Simulation summary

r2SCAN+rVV10 gives Rb2NaAmCl6 (C2/m) a theoretical smallest direct gap of 0.68 eV and a theoretical Eg^SOC of 0.49 eV.